Relaxed structures from a DFT study of these cases:
- As on Ga's site with added H near the interface of Al2O3 on cation-terminated In0.5Ga0.5As(001)
- As on Ga's site near the interface of Al2O3 on cation-terminated In0.5Ga0.5As(001)

They can include metastable forms and reference structures, such as a clean host or a free molecule. Learned potentials proposed many of the starting structures, and made any amorphous part.

A periodic cell (Al58As49Ga27H3In28O98, charge +1), relaxed in r2SCAN:
263
Lattice="11.849 0 0 0 11.7451 0 0.4268 0.5867 31.418" pbc="T T T"
In 0.483 0.111 0.039
In 6.545 5.613 -0.001
Ga 9.118 3.121 0.079
O 7.898 10.594 0.12
Ga 2.677 3.301 0.218
In 11.46 6.599 0.258
In 6.157 0.066 0.436
Ga 2.934 9.169 0.846
Ga 8.996 9.273 0.83
As 4.408 4.731 1.509
As 10.287 4.692 1.631
As 7.672 1.807 1.65
As 7.557 7.455 1.723
As 1.722 1.655 1.815
As 1.581 7.458 1.815
As 10.572 10.779 1.871
As 4.456 10.631 1.986
In 0.092 3.22 3.083
In 5.949 3.261 3.064
Ga 9.043 0.363 3.203
Ga 8.908 6.038 3.192
Ga 3.14 6.079 3.174
In 6.021 8.953 3.246
In 0.116 9.113 3.283
Ga 3.059 0.346 3.379
As 1.726 4.625 4.616
As 10.344 7.509 4.597
As 7.668 10.518 4.6
As 4.51 1.794 4.73
As 10.344 1.848 4.684
As 7.544 4.627 4.685
As 4.365 7.598 4.718
As 1.732 10.542 4.761
Ga 8.978 8.966 6.012
In 6.064 0.191 6.122
In 0.108 0.344 6.094
Ga 3.065 3.217 6.146
Ga 9.007 3.271 6.148
In 0.144 6.125 6.092
In 6 6.143 6.155
Ga 3.058 9.083 6.212
As 10.484 10.339 7.386
As 1.692 1.761 7.626
As 7.595 1.794 7.595
As 4.373 4.714 7.622
As 10.347 4.732 7.613
As 1.687 7.601 7.632
As 7.612 7.633 7.601
As 4.418 10.577 7.643
H 9.516 11.131 8.223
Ga 3.054 0.312 9.109
In 5.967 3.278 9.093
In 11.942 3.258 9.058
Ga 3.046 6.165 9.1
Ga 8.971 6.181 9.088
In 11.948 9.038 9.12
In 6.009 9.098 9.073
As 8.178 1.1 9.93
As 1.662 10.574 10.541
As 4.417 1.764 10.583
As 1.665 4.723 10.574
As 7.624 4.723 10.566
As 4.433 7.61 10.576
As 10.349 7.592 10.593
As 7.604 10.517 10.641
As 10.403 1.836 10.688
Ga 3.032 3.251 12.004
Ga 3.003 9.065 11.976
In 6.005 0.315 12.12
Ga 9.018 3.352 12.12
In 6.047 6.172 12.09
In 11.958 6.168 12.115
Ga 9.023 9.037 12.085
In 11.956 11.962 12.13
As 4.347 10.518 13.407
As 1.636 1.863 13.49
As 7.634 1.859 13.516
As 4.41 4.681 13.493
As 10.381 4.732 13.632
As 7.643 7.626 13.595
As 1.673 7.682 13.566
As 10.309 10.51 13.553
Ga 3.045 0.316 14.773
Ga 8.982 0.346 14.928
Ga 3.06 6.152 14.947
In 5.98 9.176 14.926
In 5.961 3.232 15.039
Ga 9.014 6.134 15.126
In 11.815 9.011 15.111
In 11.934 3.25 15.156
As 1.604 10.736 16.23
As 4.496 1.492 16.339
As 7.458 10.803 16.323
As 4.501 7.589 16.396
As 10.373 1.611 16.527
As 7.642 4.58 16.545
As 1.785 4.745 16.506
As 10.385 7.478 16.729
Ga 2.91 9.09 17.42
Ga 8.763 9.156 17.518
Ga 3.079 2.934 17.639
In 6.421 6.479 17.816
Ga 8.881 2.856 18.028
In 0.432 0.504 18.05
O 1.53 8.042 18.149
In 6.091 0.422 18.306
In 0.53 6.215 18.342
O 7.381 8.204 18.397
O 1.627 2.151 18.584
O 7.865 1.522 18.93
O 4.354 3.356 18.94
H 9.645 3.757 19.03
O 2.825 10.056 19.093
O 8.756 10.207 19.132
O 3.375 6.043 19.51
O 4.34 0.729 19.594
Al 1.366 9.019 19.595
O 5.742 10.285 19.678
O 0.75 4.642 19.776
Al 4.591 4.862 19.79
O 6.08 5.859 19.797
Al 7.235 9.332 19.777
O 11.511 9.355 19.831
O 11.688 11.779 19.975
Al 1.172 2.973 20.079
Al 10.211 10.668 20.14
Al 4.056 10.816 20.154
O 11.82 6.976 20.473
Al 4.398 2.269 20.58
Al 8.039 1.492 20.755
O 11.484 2.521 20.813
O 6.298 2.219 20.897
O 2.289 8.341 20.945
Al 3.121 6.834 21.001
O 9.602 0.51 21.121
O 2.626 2.946 21.087
O 7.217 8.234 21.201
Al 0.487 5.53 21.264
Al 11.029 8.358 21.337
O 4.779 4.042 21.372
Al 6.225 6.735 21.369
O 9.613 9.56 21.415
O 8.591 3.115 21.501
Al 11.448 0.873 21.653
O 3.221 10.631 21.802
Al 10.319 3.304 21.942
Al 6.736 3.705 21.911
O 7.369 11.934 21.915
O 2.153 5.679 21.999
O 4.576 6.943 21.987
O 4.331 1.21 22.167
O 10.986 4.924 22.238
O 1.28 0.937 22.387
Al 3.098 4.092 22.437
O 6.954 5.454 22.359
O 9.924 7.406 22.467
Al 8.522 8.568 22.499
O 0.365 9.068 22.518
Al 2.184 9.261 22.472
Al 6.011 1.098 22.609
Al 9.003 11.502 22.811
Al 2.902 12.116 22.82
O 10.886 11.454 23.04
O 11.04 2.317 23.236
O 6.543 2.707 23.359
Al 10.304 6.046 23.494
O 1.633 3.756 23.603
O 2.908 8.107 23.634
O 4.189 4.755 23.697
O 8.576 9.975 23.675
Al 1.079 2.068 23.794
Al 3.835 6.565 23.807
O 7.634 7.695 23.831
Al 11.833 10.233 23.819
O 8.854 1.181 23.947
Al 7.294 5.997 24.049
O 1.819 10.342 24.069
O 8.976 5.182 24.237
O 6.191 0.467 24.373
O 2.829 1.295 24.357
O 11.786 6.37 24.434
Al 7.349 1.787 24.606
Al 1.213 5.115 24.727
O 5.317 6.812 24.728
Al 10.342 1.672 24.888
Al 8.202 8.941 25.098
Al 2.43 8.988 25.098
O 12.121 1.452 25.229
Al 5.071 4.639 25.237
O 6.829 4.783 25.249
O 11.047 9.553 25.234
O 2.661 5.946 25.253
O 6.381 9.543 25.39
O 9.501 7.56 25.549
Al 8.566 4.138 25.702
Al 11.433 7.771 25.702
O 10.264 3.351 25.771
Al 6.101 11.223 25.844
Al 3.723 1.456 25.881
Al 5.425 8.158 25.891
O 4.661 3.015 25.963
O 7.853 2.52 26.077
O 1.274 8.314 26.214
O 3.758 8.756 26.216
O 9.776 0.491 26.261
O 1.065 4.302 26.305
O 4.597 11.795 26.539
O 8.618 9.693 26.698
Al 10.311 10.501 26.695
Al 0.768 1.042 26.835
O 4.564 5.349 26.9
Al 2.651 5.1 27.016
Al 9.405 6.64 27.049
O 11.169 6.559 27.044
O 2.423 1.483 27.121
Al 11.446 3.659 27.079
O 6.6 7.466 27.078
O 12.122 11.169 27.057
O 6.971 12.043 27.197
O 8.759 5.026 27.252
Al 8.486 1.261 27.355
Al 2.627 8.089 27.592
Al 4.889 3.654 27.732
O 11.58 2.065 27.866
O 1.948 6.445 27.982
Al 7.657 8.822 28.032
Al 5.628 6.321 28.118
O 3.134 3.803 28.207
O 10.845 9.441 28.207
Al 5.439 12.096 28.345
Al 12.137 6.197 28.438
O 4.193 7.552 28.402
O 6.087 9.703 28.446
O 4.943 2.083 28.468
O 8.853 2.644 28.543
O 6.303 4.6 28.47
O 8.889 7.448 28.464
Al 12.232 10.409 28.614
Al 8.047 4.199 28.71
O 11.77 4.487 28.68
O 1.98 9.517 28.686
Al 3.111 1.946 28.75
O 9.257 12.024 28.801
O 3.736 11.895 29.145
Al 10.56 1.414 29.209
Al 5.216 8.555 29.426
Al 10.017 8.46 29.454
O 8.46 9.48 29.528
O 6.206 7.101 29.74
O 11.457 7.171 29.673
O 11.763 11.769 29.712
Al 3.044 10.465 29.754
Al 8.093 11.14 29.773
O 6.543 12.021 29.821
O 1.753 2.129 29.919
Al 0.658 3.528 30.006
O 8.346 4.73 30.429
O 10.915 2.665 30.565
O 4.2 9.372 30.58
H 4.163 3.264 30.677
O 1.502 4.643 31.066
O 10.487 8.802 31.178
O 2.153 10.77 31.243

A periodic cell (Al58As49Ga27H3In28O98, net moment 1 μB), relaxed in r2SCAN:
263
Lattice="11.849 0 0 0 11.7451 0 0.4268 0.5867 31.418" pbc="T T T"
In 6.54 5.635 0.005
In 0.484 0.117 0.053
Ga 9.114 3.138 0.082
O 7.922 10.632 0.11
Ga 2.687 3.321 0.219
In 11.46 6.624 0.258
In 6.164 0.079 0.44
Ga 9.007 9.302 0.827
Ga 2.937 9.181 0.853
As 4.402 4.753 1.504
As 10.287 4.717 1.622
As 7.671 1.826 1.652
As 7.548 7.506 1.696
As 1.719 1.677 1.804
As 1.578 7.477 1.821
As 10.58 10.792 1.883
As 4.456 10.646 1.988
In 0.091 3.238 3.083
In 5.941 3.279 3.066
Ga 9.046 0.378 3.211
Ga 3.135 6.096 3.185
Ga 8.904 6.099 3.161
In 6.023 8.976 3.267
In 0.122 9.129 3.309
Ga 3.047 0.365 3.375
As 1.718 4.644 4.62
As 7.534 4.704 4.623
As 10.334 7.538 4.608
As 7.665 10.544 4.611
As 4.489 1.809 4.716
As 10.347 1.87 4.674
As 4.362 7.613 4.725
As 1.735 10.565 4.776
Ga 8.969 8.994 6.042
In 0.086 0.349 6.114
In 6.08 0.261 6.129
Ga 8.973 3.337 6.067
In 0.136 6.145 6.105
Ga 3.061 3.231 6.153
In 5.988 6.146 6.171
Ga 3.072 9.107 6.234
As 10.454 10.372 7.431
As 7.601 1.913 7.487
As 1.693 1.759 7.627
As 4.377 4.702 7.643
As 10.345 4.721 7.593
As 1.684 7.616 7.639
As 7.607 7.629 7.611
As 4.468 10.582 7.655
H 9.513 11.217 8.303
Ga 3.065 0.296 9.1
In 6.009 3.244 9.086
In 11.916 3.228 9.067
Ga 3.028 6.146 9.1
Ga 8.98 6.164 9.081
In 11.927 9.041 9.132
In 6.023 9.075 9.133
As 8.304 0.888 9.735
As 1.663 10.565 10.542
As 4.441 1.74 10.567
As 1.663 4.686 10.566
As 7.626 4.713 10.565
As 4.407 7.579 10.578
As 10.36 7.551 10.606
As 10.376 1.831 10.697
As 7.615 10.358 10.759
Ga 3.037 3.211 11.989
Ga 3.006 9.054 11.981
In 6.076 0.295 12.057
Ga 9.009 3.326 12.104
In 11.966 6.126 12.116
In 6.039 6.151 12.085
Ga 8.987 8.909 12.143
In 11.927 11.953 12.107
As 4.374 10.524 13.377
As 1.639 1.823 13.481
As 7.642 1.836 13.512
As 4.407 4.648 13.488
As 10.301 10.462 13.536
As 10.374 4.698 13.636
As 1.673 7.658 13.566
As 7.635 7.531 13.669
Ga 3.051 0.28 14.758
Ga 8.99 0.308 14.909
Ga 3.061 6.126 14.938
In 5.975 9.157 14.904
In 5.964 3.196 15.024
In 11.941 3.217 15.135
In 11.813 8.99 15.1
Ga 9.012 6.062 15.161
As 1.606 10.711 16.227
As 4.489 1.471 16.336
As 7.459 10.776 16.314
As 4.5 7.571 16.389
As 10.374 1.582 16.517
As 1.78 4.722 16.499
As 7.629 4.527 16.574
As 10.384 7.454 16.731
Ga 2.909 9.066 17.416
Ga 8.763 9.135 17.513
Ga 3.079 2.92 17.631
In 6.419 6.462 17.805
In 0.433 0.49 18.037
Ga 8.88 2.825 18.02
O 1.535 8.016 18.157
In 6.087 0.405 18.284
In 0.506 6.201 18.316
O 7.382 8.182 18.399
O 1.629 2.135 18.587
O 7.859 1.497 18.933
O 4.35 3.344 18.943
H 9.663 3.702 19.032
O 2.823 10.038 19.094
O 8.755 10.189 19.133
O 3.383 6.034 19.511
O 4.343 0.716 19.6
Al 1.365 9.001 19.591
O 5.736 10.265 19.678
O 0.748 4.638 19.77
Al 4.595 4.852 19.785
O 6.084 5.848 19.797
Al 7.231 9.318 19.768
O 11.511 9.348 19.831
O 11.685 11.771 19.971
Al 1.172 2.968 20.071
Al 10.21 10.659 20.132
Al 4.054 10.802 20.147
O 11.818 6.974 20.478
Al 4.396 2.26 20.574
Al 8.036 1.484 20.75
O 11.487 2.514 20.816
O 6.297 2.215 20.9
O 2.287 8.333 20.948
Al 3.122 6.827 20.996
O 9.601 0.507 21.119
O 2.623 2.942 21.087
O 7.219 8.228 21.201
Al 0.488 5.526 21.255
Al 11.03 8.355 21.337
O 4.778 4.038 21.373
Al 6.224 6.729 21.363
O 9.617 9.56 21.42
O 8.589 3.11 21.501
Al 11.45 0.862 21.64
O 3.22 10.628 21.802
Al 10.319 3.297 21.938
Al 6.734 3.703 21.908
O 7.368 11.932 21.917
O 2.153 5.674 21.996
O 4.576 6.942 21.986
O 4.329 1.211 22.17
O 10.985 4.919 22.233
O 1.278 0.933 22.386
Al 3.099 4.089 22.433
O 6.953 5.452 22.36
O 9.921 7.403 22.468
Al 8.521 8.567 22.497
O 0.364 9.066 22.521
Al 2.182 9.259 22.469
Al 6.01 1.1 22.605
Al 9.004 11.501 22.806
Al 2.901 12.115 22.817
O 10.887 11.455 23.038
O 11.038 2.324 23.241
O 6.542 2.709 23.358
Al 10.304 6.04 23.487
O 1.633 3.755 23.603
O 2.907 8.107 23.633
O 4.187 4.755 23.696
O 8.574 9.976 23.673
Al 1.073 2.068 23.789
Al 3.833 6.566 23.801
O 7.632 7.696 23.831
Al 11.832 10.234 23.818
O 8.856 1.18 23.944
Al 7.293 5.999 24.047
O 1.817 10.341 24.07
O 8.975 5.185 24.238
O 6.191 0.468 24.371
O 2.826 1.293 24.356
O 11.781 6.368 24.434
Al 7.351 1.787 24.6
Al 1.21 5.114 24.723
O 5.312 6.815 24.726
Al 10.34 1.677 24.888
Al 8.199 8.944 25.096
Al 2.426 8.987 25.096
O 12.119 1.455 25.228
Al 5.067 4.644 25.236
O 6.826 4.788 25.248
O 2.657 5.947 25.249
O 11.044 9.556 25.234
O 6.377 9.547 25.386
O 9.497 7.567 25.552
Al 8.562 4.143 25.704
Al 11.427 7.772 25.702
O 10.261 3.357 25.774
Al 6.102 11.227 25.844
Al 3.722 1.458 25.878
Al 5.42 8.162 25.888
O 4.658 3.02 25.96
O 7.852 2.524 26.068
O 1.269 8.315 26.212
O 3.753 8.758 26.215
O 9.774 0.497 26.258
O 1.061 4.303 26.303
O 4.597 11.798 26.536
O 8.612 9.702 26.694
Al 10.307 10.507 26.693
Al 0.767 1.046 26.834
O 4.559 5.355 26.897
Al 2.646 5.104 27.013
O 11.164 6.562 27.045
O 2.422 1.486 27.118
Al 11.444 3.662 27.081
Al 9.399 6.648 27.052
O 6.594 7.471 27.075
O 12.121 11.173 27.057
O 6.972 12.049 27.195
O 8.749 5.037 27.252
Al 8.485 1.274 27.356
Al 2.622 8.092 27.593
Al 4.884 3.658 27.73
O 11.575 2.066 27.863
O 1.942 6.448 27.979
Al 7.648 8.834 28.03
Al 5.622 6.328 28.118
O 3.13 3.806 28.201
O 10.839 9.449 28.202
Al 5.439 12.095 28.346
Al 12.131 6.201 28.442
O 4.186 7.555 28.402
O 6.071 9.71 28.431
O 4.941 2.085 28.462
O 8.824 2.657 28.537
O 6.291 4.609 28.469
O 8.882 7.462 28.463
Al 12.23 10.411 28.614
Al 8.035 4.212 28.714
O 11.768 4.491 28.679
O 1.977 9.519 28.686
Al 3.108 1.948 28.75
O 9.264 12.039 28.796
O 3.734 11.897 29.14
Al 10.58 1.406 29.219
Al 5.211 8.563 29.422
Al 10.01 8.474 29.453
O 8.451 9.498 29.52
O 6.207 7.114 29.733
O 11.45 7.182 29.67
O 11.769 11.768 29.714
Al 3.041 10.47 29.757
Al 8.101 11.161 29.773
O 6.542 12.023 29.82
O 1.745 2.13 29.909
Al 0.659 3.534 30.01
O 8.342 4.748 30.425
O 10.913 2.671 30.56
O 4.197 9.378 30.579
H 4.16 3.273 30.667
O 1.511 4.654 31.051
O 10.493 8.832 31.165
O 2.154 10.778 31.243

A periodic cell (Al58As49Ga27H3In28O98, charge -1), relaxed in r2SCAN:
263
Lattice="11.849 0 0 0 11.7451 0 0.4268 0.5867 31.418" pbc="T T T"
In 6.544 5.651 0.015
In 0.501 0.109 0.084
Ga 9.112 3.139 0.074
O 7.952 10.651 0.109
Ga 2.7 3.327 0.23
In 11.463 6.633 0.264
In 6.18 0.083 0.448
Ga 9.025 9.314 0.838
Ga 2.957 9.18 0.863
As 4.413 4.756 1.503
As 10.298 4.708 1.607
As 7.682 1.834 1.655
As 7.556 7.527 1.688
As 1.732 1.687 1.813
As 1.592 7.477 1.818
As 10.597 10.794 1.902
As 4.475 10.648 1.99
In 0.085 3.226 3.106
In 5.949 3.284 3.078
Ga 8.921 6.109 3.137
Ga 9.056 0.389 3.23
Ga 3.145 6.096 3.192
In 6.051 8.995 3.29
In 0.147 9.126 3.329
Ga 3.064 0.369 3.381
As 1.726 4.639 4.619
As 7.549 4.731 4.598
As 10.351 7.523 4.588
As 7.701 10.546 4.63
As 4.508 1.804 4.723
As 10.368 1.851 4.703
As 4.385 7.612 4.723
As 1.764 10.57 4.777
Ga 8.973 3.356 6.044
In 0.152 6.153 6.105
Ga 9.079 9.025 6.069
In 11.886 0.228 6.17
In 6.129 0.283 6.154
Ga 3.057 3.213 6.155
In 6.014 6.154 6.18
Ga 3.099 9.112 6.235
As 7.576 2.014 7.486
As 1.679 1.728 7.605
As 4.356 4.725 7.627
As 10.354 4.727 7.587
As 1.697 7.628 7.635
As 7.635 7.645 7.599
As 10.29 10.48 7.551
As 4.5 10.586 7.66
H 9.276 11.732 8.771
In 11.935 3.23 9.05
In 11.872 9.088 9.018
Ga 3.066 0.293 9.093
In 5.969 3.289 9.076
Ga 3.029 6.167 9.097
Ga 8.988 6.176 9.078
In 6.072 9.093 9.151
As 8.404 0.908 9.677
As 1.641 10.548 10.507
As 4.454 1.734 10.566
As 1.677 4.689 10.557
As 7.619 4.725 10.566
As 4.413 7.596 10.565
As 10.374 7.572 10.586
As 10.408 1.918 10.752
As 7.619 10.369 10.809
Ga 3.042 3.204 11.979
Ga 2.986 9.056 11.955
In 6.043 0.252 12.075
Ga 8.996 3.365 12.13
In 11.958 6.129 12.086
In 6.032 6.165 12.078
Ga 8.961 8.883 12.135
In 11.921 11.948 12.078
As 4.339 10.51 13.394
As 1.639 1.81 13.472
As 7.632 1.826 13.498
As 4.407 4.648 13.484
As 10.293 10.453 13.519
As 10.374 4.72 13.649
As 1.667 7.65 13.554
As 7.636 7.511 13.69
Ga 3.034 0.276 14.766
Ga 8.99 0.302 14.89
Ga 3.055 6.123 14.926
In 5.97 9.149 14.893
In 5.964 3.189 15.009
In 11.94 3.209 15.113
In 11.804 8.988 15.078
Ga 9.004 6.055 15.179
As 1.592 10.703 16.233
As 4.484 1.47 16.334
As 7.456 10.771 16.306
As 4.494 7.568 16.386
As 10.367 1.583 16.507
As 1.775 4.715 16.492
As 7.62 4.513 16.583
As 10.383 7.457 16.733
Ga 2.903 9.062 17.412
Ga 8.758 9.132 17.509
Ga 3.075 2.919 17.627
In 6.412 6.459 17.797
In 0.422 0.494 18.027
Ga 8.877 2.821 18.014
O 1.538 8.005 18.164
In 6.085 0.403 18.269
In 0.495 6.196 18.3
O 7.38 8.176 18.4
O 1.628 2.131 18.589
O 7.857 1.491 18.934
O 4.346 3.341 18.946
H 9.666 3.685 19.035
O 2.821 10.035 19.096
O 8.752 10.183 19.135
O 3.386 6.032 19.513
O 4.346 0.712 19.604
Al 1.365 8.996 19.591
O 5.732 10.255 19.682
O 0.746 4.639 19.769
Al 4.598 4.85 19.784
O 6.086 5.845 19.799
Al 7.228 9.313 19.764
O 11.513 9.348 19.836
O 11.682 11.771 19.968
Al 1.172 2.969 20.069
Al 10.208 10.656 20.129
Al 4.053 10.798 20.144
O 11.817 6.976 20.484
Al 4.395 2.258 20.57
Al 8.035 1.483 20.747
O 11.49 2.514 20.821
O 6.297 2.216 20.9
Al 3.122 6.827 20.995
O 2.288 8.333 20.952
O 9.6 0.507 21.118
O 2.621 2.942 21.088
O 7.221 8.226 21.202
Al 0.488 5.527 21.252
Al 11.032 8.356 21.34
O 4.778 4.038 21.374
Al 6.224 6.728 21.361
O 9.619 9.562 21.423
O 8.589 3.109 21.502
Al 11.452 0.857 21.631
O 3.22 10.63 21.805
Al 10.32 3.296 21.94
Al 6.733 3.703 21.907
O 7.368 11.933 21.916
O 2.154 5.674 21.997
O 4.576 6.943 21.987
O 4.329 1.215 22.172
O 10.985 4.919 22.233
O 1.277 0.933 22.387
Al 3.1 4.089 22.432
O 6.954 5.452 22.361
O 9.921 7.405 22.471
Al 8.521 8.568 22.497
O 0.365 9.066 22.525
Al 2.183 9.26 22.47
Al 6.01 1.101 22.602
Al 9.008 11.5 22.801
Al 2.902 12.118 22.817
O 10.891 11.456 23.034
O 11.039 2.332 23.25
O 6.543 2.709 23.357
Al 10.305 6.04 23.488
O 1.634 3.755 23.604
O 2.907 8.11 23.635
O 4.187 4.757 23.697
O 8.576 9.976 23.672
Al 1.07 2.069 23.788
Al 3.832 6.567 23.801
O 7.634 7.697 23.833
Al 11.834 10.236 23.819
O 8.862 1.177 23.939
Al 7.294 6 24.047
O 1.817 10.342 24.073
O 8.975 5.186 24.239
O 6.196 0.467 24.368
O 2.827 1.293 24.357
O 11.78 6.368 24.436
Al 7.357 1.784 24.592
Al 1.209 5.114 24.724
O 5.311 6.82 24.723
Al 10.339 1.681 24.893
Al 8.2 8.946 25.096
Al 2.426 8.988 25.098
O 12.12 1.452 25.228
Al 5.067 4.644 25.237
O 6.824 4.792 25.248
O 2.654 5.95 25.246
O 11.046 9.559 25.234
O 6.379 9.55 25.382
O 9.5 7.57 25.554
Al 8.562 4.146 25.71
Al 11.427 7.774 25.705
O 10.264 3.361 25.783
Al 6.11 11.23 25.846
Al 3.727 1.459 25.879
Al 5.423 8.165 25.887
O 4.66 3.021 25.959
O 7.857 2.526 26.053
O 1.269 8.317 26.214
O 3.754 8.758 26.215
O 9.775 0.501 26.26
O 1.062 4.301 26.303
O 4.603 11.798 26.532
O 8.613 9.707 26.69
Al 10.308 10.512 26.694
Al 0.774 1.044 26.832
O 4.554 5.359 26.892
Al 2.646 5.103 27.014
O 11.164 6.561 27.047
O 2.427 1.484 27.117
Al 11.448 3.659 27.089
Al 9.4 6.654 27.056
O 6.596 7.474 27.07
O 12.128 11.172 27.057
O 6.981 12.053 27.195
O 8.738 5.049 27.252
Al 8.488 1.29 27.364
Al 2.626 8.091 27.595
Al 4.882 3.66 27.732
O 11.578 2.058 27.861
O 1.942 6.448 27.977
Al 7.649 8.843 28.03
Al 5.62 6.335 28.119
O 3.13 3.805 28.198
O 10.844 9.449 28.196
Al 12.131 6.2 28.448
O 4.188 7.555 28.403
O 6.066 9.713 28.417
Al 5.45 12.095 28.351
O 4.944 2.085 28.458
O 8.767 2.671 28.527
O 6.277 4.621 28.472
O 8.884 7.473 28.463
Al 0.394 10.399 28.61
Al 8.018 4.228 28.719
O 11.774 4.487 28.682
O 1.989 9.516 28.686
Al 3.112 1.945 28.755
O 9.288 12.057 28.801
O 3.742 11.894 29.138
Al 10.638 1.368 29.238
Al 5.216 8.567 29.42
Al 10.013 8.482 29.455
O 8.455 9.515 29.51
O 6.216 7.123 29.727
O 11.452 7.187 29.669
O 11.801 11.746 29.722
Al 3.05 10.47 29.764
Al 8.122 11.179 29.78
O 6.555 12.023 29.82
O 1.742 2.12 29.902
Al 0.667 3.53 30.018
O 8.341 4.764 30.422
O 10.92 2.661 30.55
O 4.208 9.379 30.577
H 4.154 3.263 30.665
O 1.527 4.655 31.041
O 10.504 8.847 31.158
O 2.171 10.777 31.251
